Computed values

Compound, Space group, System, Functional, Remark, Result
Pd₆AuLi, P4/mmm, -, PET-MAD-S 1.6 (machine-learned potential), -, bulk modulus B0 140 GPa
ordered ZnGa₀.₅Al₀.₅, C2/m, -, r²SCAN, -, unit-cell parameter a 9.098 Å; length of lattice vector b 2.815 Å; c-axis length 4.931 Å; mass density 6.096 g/cm3; mean NN distance 2.747 Å; β (conventional cell) 101.0 °
AuNaS, Cmcm, using the AuCuS cell parameters, PBEsol, -, calculated energy band gap 1.16 eV
Pb4CdS4Te, I4/m, -, PBEsol, -, calculated energy band gap 0.45 eV
Cr2W5, C2/m, -1.2% biaxial strain in the (010) plane, r²SCAN, -, volume per atom 14.5 Å^3/atom
Ta₂SiSeTe, P3m1, -, r²SCAN+D3(BJ), -, N(E) within ~0.2 eV of EF 0.252 states/eV per atom
AgGaSO, C2, -, TASK, doubtful: a label or description may not fit the structure that was computed, median optical excitation energy 7.649 eV
Ni₃Pd₃InSn, Pm, -, PBEsol+DMFT, -, calculated energy band gap 0.00 eV
LiGeBiSe₃, P3m1, -, rev-vdW-DF2, -, volume per atom 24.4 Å^3/atom
hemusite (Cu₆SnMoS₈), -, pressurized to 4 GPa, AM05, -, calculated energy band gap 0.83 eV
Zr₈W, I4/mmm, -, PET-MAD-S 1.6 (machine-learned potential), -, volume per atom 22.4 Å^3/atom
β-GaS, -, shear strain of +2.25% between the [11-20] and [1-100] directions, rev-vdW-DF2, -, direction-averaged hole mass mh (harmonic mean) 0.379 m_e; energy relative to the unstrained structure 1.413 meV/atom; stress in shear 0.936 GPa